Computed values

formula, system, functional, remark, initial-state Ga 1s binding energy relative to the average for gallium in the defect-free film [eV], initial-state Ga 1s core-level shift (CLS) from the same atom's binding energy in the pristine structure [eV]
amorphous GaZnO_x (Ga/Zn = 2/1), "Ga atom (bonded to 4 O; 3.41 Å from the defect) at an O vacancy holding one H (charge +1; as H on metal; the missing O was bonded to 2 Ga and 1 Zn; nearest metals Ga at 1.8 Å, Zn at 2.0 Å, Ga at 2.5 Å, Zn at 3.1 Å and Ga at 3.3 Å)", DFT (r2SCAN), "not checked against measurements; a learned potential made the glass; without the cell's charged background, about 0.2 eV higher per unit of positive charge; with the core hole its sign may differ", 0.32, 0.06